niobium metal (Nb) in Im-3m, freestanding NW (wire axis ∥ [110], D = 0.63 nm), 8 atoms/cell
functional: r2SCAN
density of states at the Fermi level: 0.698 states/(eV atom)

TaN in P-6m2, randomly placed Al atoms on Ta sites, 2.9 per 100 lattice sites, or 6% of the Ta sites
functional: PBEsol
density of states at the Fermi level: 0.24 states/(eV atom)

tantalum metal (Ta) in Im-3m, freestanding NW (wire axis ∥ [110], D = 0.44 nm), 4 atoms/cell
functional: PBEsol on rescaled r²SCAN geometries
remark: run without spin, though it may be magnetic
density of states at the Fermi level: 1.19 states/(eV atom)

TiN in Fm-3m, randomly placed Cl atoms on N sites, 2.9 per 100 lattice sites, or 6% of the N sites
functional: PBEsol
density of states at the Fermi level: 0.43 states/(eV atom)